Simulation summary

Formula, Symmetry, Case, Functional, Remark, ¹⁴N nuclear quadrupole coupling constant [MHz], ∫(ρ↑ − ρ↓) dV over the atom's Voronoi cell [electrons]
β-Si3N4, P63/m, "interstitial H, charge 0, spin 1/2, about C3h symmetry, nucleus: N with 3 Si at 1.74 Å, 2.8 Å from the atom with the most spin, mean of 6 alike", r2SCAN on HSE06 geometries, this charge is never the stable one, -2.30, 0.009